Calculated properties

r2SCAN gives SrCa2BiN (P4/mmm) a crystallographic density D_x of 5.17 g cm⁻³ and a crystal binding energy relative to isolated atoms of 3.75 eV/atom.
r2SCAN+rVV10 predicts that orthorhombic Cu4In3Al3Te11 (C2221) (NSP calculation) has a crystallographic density D_x of 5.58 g cm⁻³ and a crystal binding energy relative to isolated atoms of 3.40 eV/atom.
r2SCAN+rVV10 predicts that trigonal Cu5GaO3S (P-3m1) has a crystallographic density D_x of 5.78 g cm⁻³, an E_hull (compound itself excluded from the hull) of 129 meV atom⁻¹ and a crystal binding energy relative to isolated atoms of 4.27 eV/atom.
r2SCAN predicts that orthorhombic CuSc3O5 (Pmn21) has a crystallographic density D_x of 4.20 g cm⁻³ and a crystal binding energy relative to isolated atoms of 6.58 eV/atom.
r2SCAN predicts that zinc silicate-III (Pnma) (NSP calculation) has a crystallographic density D_x of 4.27 g cm⁻³ and a crystal binding energy relative to isolated atoms of 4.96 eV/atom. In experiments on Zn2SiO4 (rhombohedral, R-3), the density is 4.2 g/cm³.
r2SCAN gives trigonal Ni4RhIn (P3m1) a crystallographic density D_x of 9.73 g cm⁻³, an E_hull (compound itself excluded from the hull) of 205 meV atom⁻¹, a crystal binding energy relative to isolated atoms of 4.38 eV/atom and a Fermi-level density of states of 0.79 per eV per atom.
r2SCAN+U predicts that tetragonal Lu3Cu8O16 (P-4) has a crystallographic density D_x of 7.31 g cm⁻³ and an E_hull (compound itself excluded from the hull) of 98 meV atom⁻¹.
r2SCAN predicts that orthorhombic Zn2Ga3Ge5 (Pmma) has a crystallographic density D_x of 5.92 g cm⁻³, an E_hull (compound itself excluded from the hull) of 63 meV atom⁻¹, a crystal binding energy relative to isolated atoms of 3.02 eV/atom and a Fermi-level density of states of 0.18 per eV per atom.